Relaxed structures from a DFT study of RuO3(OH) adsorbed on Al/Ru-terminated RuAl(110)

They can include metastable forms and reference structures, such as a clean host or a free molecule. Learned potentials proposed many of the starting structures, and made any amorphous part.

A slab (Al32HO4Ru33), relaxed in rev-vdW-DF2 with the first 32 atoms held:
70
Lattice="10.3674 0 0 -3.4558 9.7744 0 0 0 22.5" pbc="T T F"
Ru 0.864 1.222 6
Al 3.456 1.222 6
Ru 6.048 1.222 6
Al 8.639 1.222 6
Al 0 3.665 6
Ru 2.592 3.665 6
Al 5.184 3.665 6
Ru 7.776 3.665 6
Ru -0.864 6.109 6
Al 1.728 6.109 6
Ru 4.32 6.109 6
Al 6.912 6.109 6
Al -1.728 8.553 6
Ru 0.864 8.553 6
Al 3.456 8.553 6
Ru 6.048 8.553 6
Al 0 0 8.116
Ru 2.592 0 8.116
Al 5.184 0 8.116
Ru 7.776 0 8.116
Ru -0.864 2.444 8.116
Al 1.728 2.444 8.116
Ru 4.32 2.444 8.116
Al 6.912 2.444 8.116
Al -1.728 4.887 8.116
Ru 0.864 4.887 8.116
Al 3.456 4.887 8.116
Ru 6.048 4.887 8.116
Ru -2.592 7.331 8.116
Al 0 7.331 8.116
Ru 2.592 7.331 8.116
Al 5.184 7.331 8.116
Ru 0.862 1.236 10.199
Al 3.433 1.236 10.197
Al 8.652 1.201 10.205
Ru 6.095 1.282 10.206
Al -0.011 3.684 10.21
Ru 2.586 3.659 10.211
Al 5.154 3.675 10.214
Ru 7.769 3.651 10.249
Ru -0.859 6.133 10.244
Al 1.742 6.082 10.194
Al 6.916 6.092 10.203
Ru 0.833 8.489 10.2
Al -1.742 8.584 10.207
Al 3.464 8.557 10.175
Ru 4.325 6.136 10.26
Ru 6.029 8.524 10.273
Al 5.109 0.063 11.963
Al 0.01 0.024 12.285
Al 1.644 2.494 12.307
Ru 9.472 2.451 12.256
Ru 0.861 4.914 12.269
Al 3.456 4.889 12.313
Ru 6.039 4.852 12.298
Ru -2.563 7.349 12.28
Ru 2.577 7.335 12.329
Ru 2.547 0.058 12.371
Ru 4.237 2.46 12.371
Al 8.626 4.903 12.384
Ru 4.309 9.732 12.354
Al 5.251 7.269 12.543
Al 6.837 2.424 12.565
Al -0.04 7.39 12.581
O 4.316 0.564 13.568
O 7.079 1.148 13.895
O 1.273 7.572 13.878
Ru 2.508 9.216 14.043
O 4.595 8.196 14.123
H 5.198 8.52 14.824

A slab (Al32HO4Ru33), relaxed in rev-vdW-DF2 with the first 32 atoms held:
70
Lattice="10.3674 0 0 -3.4558 9.7744 0 0 0 22.5" pbc="T T F"
Ru 0.864 1.222 6
Al 3.456 1.222 6
Ru 6.048 1.222 6
Al 8.639 1.222 6
Al 0 3.665 6
Ru 2.592 3.665 6
Al 5.184 3.665 6
Ru 7.776 3.665 6
Ru -0.864 6.109 6
Al 1.728 6.109 6
Ru 4.32 6.109 6
Al 6.912 6.109 6
Al -1.728 8.553 6
Ru 0.864 8.553 6
Al 3.456 8.553 6
Ru 6.048 8.553 6
Al 0 0 8.116
Ru 2.592 0 8.116
Al 5.184 0 8.116
Ru 7.776 0 8.116
Ru -0.864 2.444 8.116
Al 1.728 2.444 8.116
Ru 4.32 2.444 8.116
Al 6.912 2.444 8.116
Al -1.728 4.887 8.116
Ru 0.864 4.887 8.116
Al 3.456 4.887 8.116
Ru 6.048 4.887 8.116
Ru -2.592 7.331 8.116
Al 0 7.331 8.116
Ru 2.592 7.331 8.116
Al 5.184 7.331 8.116
Al 3.418 1.221 10.131
Al 5.21 3.745 10.1
Al -1.762 8.516 10.141
Al 8.625 1.231 10.158
Al 0.033 3.664 10.18
Ru 7.793 3.656 10.244
Ru -0.879 6.094 10.2
Al 1.703 6.108 10.169
Ru 4.288 6.128 10.228
Al 6.897 6.122 10.212
Al 3.416 8.568 10.197
Ru 0.857 1.197 10.294
Ru 6.015 1.257 10.344
Ru 2.616 3.66 10.284
Ru 0.859 8.588 10.297
Ru 6.013 8.569 10.258
Ru 4.414 2.423 12.099
Ru 9.375 2.541 12.234
Ru 6.011 4.82 12.244
Ru -0.8 9.75 12.222
Ru 4.523 9.691 12.237
Ru 0.768 4.976 12.272
Ru 2.611 7.199 12.27
Al -0.05 7.339 12.275
Ru -2.622 7.441 12.278
Al 8.55 4.995 12.395
Al 5.194 7.223 12.437
Al 1.587 2.564 12.511
Al 3.414 4.768 12.514
Al 0.107 0.145 12.619
Al 6.915 2.35 12.568
Al 1.969 9.584 12.904
O 2.92 3.289 13.628
O 1.424 1.07 13.659
O 5.663 1.532 13.704
Ru 3.57 1.322 14.115
O 1.075 9.317 14.612
H 0.51 8.523 14.671

A slab (Al32HO4Ru33), relaxed in rev-vdW-DF2 with the first 32 atoms held:
70
Lattice="10.3674 0 0 -3.4558 9.7744 0 0 0 22.5" pbc="T T F"
Ru 0.864 1.222 6
Al 3.456 1.222 6
Ru 6.048 1.222 6
Al 8.639 1.222 6
Al 0 3.665 6
Ru 2.592 3.665 6
Al 5.184 3.665 6
Ru 7.776 3.665 6
Ru -0.864 6.109 6
Al 1.728 6.109 6
Ru 4.32 6.109 6
Al 6.912 6.109 6
Al -1.728 8.553 6
Ru 0.864 8.553 6
Al 3.456 8.553 6
Ru 6.048 8.553 6
Al 0 0 8.116
Ru 2.592 0 8.116
Al 5.184 0 8.116
Ru 7.776 0 8.116
Ru -0.864 2.444 8.116
Al 1.728 2.444 8.116
Ru 4.32 2.444 8.116
Al 6.912 2.444 8.116
Al -1.728 4.887 8.116
Ru 0.864 4.887 8.116
Al 3.456 4.887 8.116
Ru 6.048 4.887 8.116
Ru -2.592 7.331 8.116
Al 0 7.331 8.116
Ru 2.592 7.331 8.116
Al 5.184 7.331 8.116
Ru 0.86 1.213 10.212
Al 3.438 1.236 10.197
Ru 5.999 1.169 10.213
Al 8.657 1.206 10.2
Al 0.014 3.637 10.213
Al 5.184 3.673 10.189
Ru 7.816 3.728 10.205
Ru -0.865 6.1 10.227
Al 1.719 6.112 10.209
Al 6.882 6.111 10.19
Al -1.705 8.548 10.207
Al 3.491 8.547 10.201
Ru 0.882 8.557 10.229
Ru 6.058 8.554 10.208
Ru 2.612 3.681 10.274
Ru 4.306 6.084 10.272
Al 6.987 2.407 11.98
Ru 7.8 7.259 12.234
Ru 2.623 0.019 12.259
Al 1.683 2.458 12.316
Ru 0.765 4.896 12.293
Al 5.196 7.347 12.312
Ru 2.581 7.422 12.285
Al -3.368 9.69 12.318
Ru 9.521 2.364 12.383
Ru 4.281 2.489 12.36
Ru 6.007 4.889 12.386
Al 0.004 7.353 12.381
Ru 4.384 9.751 12.381
Al 5.237 0.046 12.546
Al 8.609 4.807 12.542
Al 3.278 5.005 12.473
O 7.776 1.751 13.576
O 4.416 4.255 13.704
O 4.99 1.292 13.908
Ru 6.114 2.909 14.061
O 7.463 4.536 14.162
H 7.322 5.266 14.796

A slab (Al32HO4Ru33), relaxed in rev-vdW-DF2 with the first 32 atoms held:
70
Lattice="10.3674 0 0 -3.4558 9.7744 0 0 0 22.5" pbc="T T F"
Ru 0.864 1.222 6
Al 3.456 1.222 6
Ru 6.048 1.222 6
Al 8.639 1.222 6
Al 0 3.665 6
Ru 2.592 3.665 6
Al 5.184 3.665 6
Ru 7.776 3.665 6
Ru -0.864 6.109 6
Al 1.728 6.109 6
Ru 4.32 6.109 6
Al 6.912 6.109 6
Al -1.728 8.553 6
Ru 0.864 8.553 6
Al 3.456 8.553 6
Ru 6.048 8.553 6
Al 0 0 8.116
Ru 2.592 0 8.116
Al 5.184 0 8.116
Ru 7.776 0 8.116
Ru -0.864 2.444 8.116
Al 1.728 2.444 8.116
Ru 4.32 2.444 8.116
Al 6.912 2.444 8.116
Al -1.728 4.887 8.116
Ru 0.864 4.887 8.116
Al 3.456 4.887 8.116
Ru 6.048 4.887 8.116
Ru -2.592 7.331 8.116
Al 0 7.331 8.116
Ru 2.592 7.331 8.116
Al 5.184 7.331 8.116
Al -0.055 3.602 10.104
Al 1.725 6.135 10.131
Al 3.472 8.604 10.122
Ru 0.904 1.204 10.246
Al 3.483 1.239 10.165
Ru 6.061 1.243 10.21
Al 8.653 1.22 10.212
Al 5.133 3.672 10.173
Al 6.912 6.127 10.158
Al -1.712 8.527 10.179
Ru 6.066 8.548 10.246
Ru 2.55 3.683 10.306
Ru 7.736 3.681 10.256
Ru -0.85 6.076 10.311
Ru 4.314 6.134 10.306
Ru 0.854 8.541 10.32
Ru 0.847 4.855 12.11
Ru 2.524 0.135 12.235
Ru 6.229 4.772 12.216
Ru 2.641 7.341 12.19
Ru 7.627 7.4 12.248
Ru 4.447 2.345 12.269
Ru -0.795 2.492 12.253
Al 1.766 9.741 12.335
Ru 4.338 9.651 12.27
Al 10.325 0.069 12.44
Al 7.033 2.314 12.422
Al -1.66 4.969 12.549
Al 1.821 2.559 12.574
Al 3.658 4.749 12.567
Al 5.154 7.176 12.612
Al -0.159 7.461 12.625
O 2.271 4.102 13.663
O -0.445 5.847 13.686
O 3.813 6.281 13.658
Ru 1.616 6.098 14.083
O 0.757 8.032 14.277
H 0.169 8.055 15.059

A slab (Al32HO4Ru33), relaxed in rev-vdW-DF2 with the first 32 atoms held:
70
Lattice="10.3674 0 0 -3.4558 9.7744 0 0 0 22.5" pbc="T T F"
Ru 0.864 1.222 6
Al 3.456 1.222 6
Ru 6.048 1.222 6
Al 8.639 1.222 6
Al 0 3.665 6
Ru 2.592 3.665 6
Al 5.184 3.665 6
Ru 7.776 3.665 6
Ru -0.864 6.109 6
Al 1.728 6.109 6
Ru 4.32 6.109 6
Al 6.912 6.109 6
Al -1.728 8.553 6
Ru 0.864 8.553 6
Al 3.456 8.553 6
Ru 6.048 8.553 6
Al 0 0 8.116
Ru 2.592 0 8.116
Al 5.184 0 8.116
Ru 7.776 0 8.116
Ru -0.864 2.444 8.116
Al 1.728 2.444 8.116
Ru 4.32 2.444 8.116
Al 6.912 2.444 8.116
Al -1.728 4.887 8.116
Ru 0.864 4.887 8.116
Al 3.456 4.887 8.116
Ru 6.048 4.887 8.116
Ru -2.592 7.331 8.116
Al 0 7.331 8.116
Ru 2.592 7.331 8.116
Al 5.184 7.331 8.116
Al 3.49 1.23 10.145
Al -0.025 3.604 10.125
Al 8.643 1.224 10.214
Al 5.183 3.7 10.184
Ru 7.771 3.678 10.224
Al 1.761 6.133 10.155
Ru 4.32 6.116 10.245
Al 6.919 6.112 10.179
Al -1.719 8.492 10.171
Al 3.462 8.567 10.159
Ru 6.048 8.558 10.218
Ru 0.904 1.184 10.284
Ru 6.046 1.242 10.266
Ru 2.57 3.655 10.282
Ru -0.835 6.081 10.285
Ru 0.867 8.563 10.287
Ru 0.865 4.895 12.124
Ru 2.378 0.191 12.191
Ru 4.476 2.333 12.227
Ru -0.793 2.488 12.262
Ru 6.133 4.916 12.29
Ru 2.579 7.285 12.3
Al 5.086 7.34 12.345
Ru 7.616 7.391 12.269
Ru 4.173 9.768 12.273
Al 10.175 0.023 12.444
Al 7.034 2.486 12.429
Al 3.574 4.815 12.415
Al -1.663 4.959 12.493
Al -0.219 7.498 12.508
Al 1.837 2.617 12.616
Al 1.584 9.684 12.589
O -0.371 5.95 13.591
O 1.097 8.209 13.638
O 2.369 4.116 13.703
Ru 1.642 6.052 14.207
O 2.925 6.234 15.583
H 3.236 5.359 15.894
